Simulation summary

compound	space group	method	remark	ionic contribution to the clamped EO tensor element r41 [pm/V]
RuTeTi	F4̄3m	r²SCAN	signs depend on the cell's orientation	-1.43